HSE06 on r2SCAN+rVV10 geometries predicts that wurtzite AlN co-doped with Li (4.17% of cation sites) and V (4.17% of cation sites) (σ = 0, single SQS configuration, Al44Li2V2N48) (remark: this method missed its lab check) has a calculated VBM–CBM gap (counting any defect levels) of 2.24 eV.
DD-PBE0 on r2SCAN+rVV10 geometries gives SrTiO3 (perovskite) (monoclinic Cc structure, (111) film constrained to the SrIrO3 lattice) (remark: not checked against measurements) a calculated VBM–CBM gap of 3.50 eV.
HSE06 on r2SCAN+rVV10 geometries gives antipolar orthorhombic (Pbca) HfO2 with Sr on 3.12% of the cation sites and compensating vacancies on 1.56% of the O sites (clamped to the polar phase's (111) plane at -1% biaxial strain, in its own lowest orientation, one quasi-random Hf31SrO63 cell) (remark: not checked against measurements) a calculated VBM–CBM gap (counting any defect levels) of 5.78 eV.
r2SCAN+rVV10 gives TiO2 in the rutile structure with Sr on 1 of the Ti sites and H on 2 of the interstitial sites in 16 formula units (lowest in energy of the arrangements tried, cell shape and volume relaxed, space group P1) (remark: not checked against measurements; the rutile cell can't hold a distortion that may lower it) a calculated VBM–CBM gap of 2.42 eV.
HSE06 on r2SCAN+rVV10 geometries gives P42/nmc tetragonal Hf0.5Zr0.5O2, Lu on 6.25% of cation sites, compensating O vacancies on 1.56% of O sites (in-plane lattice fixed to the polar phase's (111) plane at -2% biaxial strain, most stable orientation of this phase, one Hf15Zr15Lu2O63 special quasirandom structure) (remark: not checked against measurements; the tetragonal cell is distorted, and is tetragonal only on average) a calculated VBM–CBM gap (counting any defect levels) of 5.78 eV.
r2SCAN predicts that monoclinic (P21/c) HfO2 with Cd on 6.25% of the cation sites and compensating vacancies on 3.12% of the O sites (stress-free, one quasi-random Hf30Cd2O62 cell) (remark: not checked against measurements) has a calculated VBM–CBM gap (counting any defect levels) of 3.71 eV.
r2SCAN+rVV10 gives wurtzite-structure AlN with 4.17% of its cation sites occupied by Fe (σ = 0, single SQS configuration, Al46Fe2N48) (remark: the same calculation in HSE06 missed its lab check) a calculated VBM–CBM gap (counting any defect levels) of 2.20 eV.
HSE06 on r2SCAN+rVV10 geometries gives Sr-Ti co-doped h-BN-like GaN (8.33% Sr, 8.33% Ti of cation sites), constrained to be planar (σ = 0, single SQS configuration, Ga40Sr4Ti4N48) (remark: this method missed its lab check) a calculated VBM–CBM gap (counting any defect levels) of 2.39 eV.
HSE06 on r2SCAN+rVV10 geometries gives a rutile TiO2/GeO2 (001) superlattice (2 + 2 cation planes per period, cell relaxed to zero stress, P-421m) (remark: not checked against measurements) a calculated VBM–CBM gap of 3.29 eV.
DD-PBE0 on r2SCAN+rVV10 geometries predicts that TiO2:Hf (rutile, 4 Hf_Ti in 8 f.u.) (one special quasirandom structure, stress-free, monoclinic Cm) (remark: not checked against measurements) has a calculated VBM–CBM gap of 3.94 eV.
HSE06 predicts that monoclinic (P21/c) ZrO2 with Al on 6.25% of the cation sites, compensating vacancies on 1.56% of the O sites and uncompensated vacancies on 1.56% of the O sites (stress-free, one quasi-random Zr30Al2O62 cell) (remark: not checked against measurements) has a calculated VBM–CBM gap (counting any defect levels) of 1.89 eV.
HSE06 predicts that Sn-doped monoclinic HfO2 (P21/c) with 12.5% of cation sites substituted (σ = 0, single SQS configuration, Hf28Sn4O64) (remark: not checked against measurements) has a calculated VBM–CBM gap (counting any defect levels) of 5.27 eV.
HSE06 on r2SCAN+rVV10 geometries gives monoclinic ZrO2, space group P21/c, doped with dysprosium (6.25% of cation sites) and containing 1.56% compensating oxygen vacancies (σ = 0, single SQS configuration, Zr30Dy2O63) (remark: not checked against measurements; 4f levels left out) a calculated VBM–CBM gap (counting any defect levels) of 5.14 eV.
HSE06 on r2SCAN+rVV10 geometries predicts that a rutile TiO2/SnO2 (101) superlattice (1/1 cation-layer stacking, stress-free Pc structure) (remark: not checked against measurements) has a calculated VBM–CBM gap of 3.62 eV.
HSE06 on r2SCAN+rVV10 geometries gives polar orthorhombic (Pca21) Hf0.5Zr0.5O2 with Ga on 6.25% of the cation sites and Ta on 6.25% of the cation sites (stress-free, one quasi-random Hf14Zr14Ga2Ta2O64 cell) (remark: not checked against measurements) a calculated VBM–CBM gap (counting any defect levels) of 5.38 eV.
PBEsol gives the tetragonal polymorph of HfO2 (P42/nmc) with cerium replacing 12.5% of the host cations (in-plane lattice fixed to the polar phase's (001) plane at +2% biaxial strain, most stable orientation of this phase, one Hf28Ce4O64 special quasirandom structure) (remark: not checked against measurements; the tetragonal cell is distorted, and is tetragonal only on average) a calculated VBM–CBM gap (counting any defect levels) of 2.12 eV.